Compound, Symmetry, System, Method, Density of states within about 0.4 eV of the Fermi level [states/eV per atom]
magnesium zirconium antimonide MgZrSb2, P-3m1, "silver atom occupying a magnesium lattice site, 1 in 9", DFT (PBEsol), 0.357